DFT results

We ran rev-vdW-DF2 on r2SCAN+rVV10 geometries on the reaction Si-O + HCl → Si-Cl + H-O of one molecule with one Si-O bond in Si$_{36}$O$_{75}$H$_6$ model of amorphous SiO$_2$ with a 1:6 OH-to-Si ratio (lowest identified by screening such bonds) (remark: barely checked against measurements; the glass is a bond-switching model; probably about 0.2 eV too low, to judge by coupled cluster on molecules; a higher saddle may lie on the way) and found that its energy of the transition state with respect to the separated reactants (free molecule and glass) is 0.59 eV. We ran r2SCAN+rVV10 on the reaction Si-O + H2O → Si-OH + H-O of one molecule with one Si-O bond in amorphous phase of La$_2$Si$_2$O$_7$ (for a representative 1.59 Å bond between the Si under attack (bound to 4 O) and the leaving-group O (bound to 1 Si and 2 La, at 95° and 119° to the bond)) (remark: barely checked against measurements; a learned potential made the glass; other bonds change too; probably about 0.2 eV too low, to judge by coupled cluster on molecules; the search is unsure in glasses with a metal; the attacked bond doesn't fully break) and found that its energy of the transition state with respect to the separated reactants (free molecule and glass) is 1.05 eV and its activation energy E$_a$ from the lowest-energy pre-reaction state at the bond is 0.93 eV. We ran rev-vdW-DF2//r2SCAN+rVV10 on the reaction MoOF4 → MoF4* + O* at a full inhibitor layer of bis(dimethylamino)dimethylsilane (bound by SiMe2(NMe2)2 → SiC4H12N* + C2H6N*; 1.3 per nm²) on pristine W(110) (slab cell with a surface area of 1.48 nm²) (remark: not checked against measurements; from a constrained structure, not a true saddle; the top may be a constrained point on the way into the layer) and found that its apparent barrier (transition state vs. separated reactants) is -1.00 eV and its increase in TS energy caused by the inhibitor, relative to the uninhibited surface, each at its best site is 2.59 eV. When the reaction Si-H* + Ru(EtCp)2 → Si-Ru(EtCp)* + EtCpH (Ru(EtCp)2 = bis(ethylcyclopentadienyl)ruthenium) at a full inhibitor layer of butylphosphonic acid (bound by BuPO3H2 + H* → PC4H10O3* + H2; 5.1 per nm²) on Si(100)-(2×1) with two H per dimer, one on each dimer atom (slab cell with a surface area of 1.18 nm²) is calculated with rev-vdW-DF2//r2SCAN+rVV10 (remark: not checked against measurements; a surface atom is drawn up, over an unknown barrier; from a constrained structure, not a true saddle; its electronic state is in doubt; other bonds change too), the apparent barrier (transition state vs. separated reactants) is 5.39 eV and the activation barrier relative to the adsorbed state is 5.95 eV.